Simulation summary

a Si adatom on Au(111) was studied in r2SCAN+rVV10 (remark: not checked against measurements), where its ΔE_ads from the free atom (negative = exothermic) equals -4.336 eV. a Ni adatom on Ru(10-10) was studied in GGA-PBEsol (remark: the same calculation in r2SCAN+rVV10 missed its lab check on metal adatoms), where its ΔE_ads from the free atom (negative = exothermic) equals -5.214 eV. Ta/Cu(111) (single adatom, 3% biaxial compression) was studied in RPBE (remark: the same calculation in r2SCAN+rVV10 missed its lab check on metal adatoms), where its ΔE_ads from the free atom (negative = exothermic) equals -3.261 eV. a Hf adatom on Rh(110) was studied in RPBE (remark: the same calculation in r2SCAN+rVV10 missed its lab check on metal adatoms; the adatom is metastable, as it's lower once it enters or rearranges the surface), where its ΔE_ads from the free atom (negative = exothermic) equals -7.438 eV. Within r2SCAN+rVV10, a lone Cu atom adsorbed on Ni(111) with both in-plane lattice constants expanded by 1.5% (remark: this method missed its lab check on metal adatoms) is found to have a ΔE_ads from the free atom (negative = exothermic) of -3.360 eV. Au/Ag(111) (single adatom, 3% biaxial compression) was studied in RPBE (remark: the same calculation in r2SCAN+rVV10 missed its lab check on metal adatoms), where its ΔE_ads from the free atom (negative = exothermic) equals -1.994 eV. a single Bi adatom on monolayer 1T-PtSe2 was studied in rev-vdW-DF2 (remark: the same calculation in r2SCAN+rVV10 missed its lab check on metal adatoms), where its ΔE_ads from the free atom (negative = exothermic) equals -0.850 eV. Co/Pt(111) (single adatom, 1.5% biaxial compression) was studied in RPBE (remark: the same calculation in r2SCAN+rVV10 missed its lab check on metal adatoms), where its ΔE_ads from the free atom (negative = exothermic) equals -3.333 eV.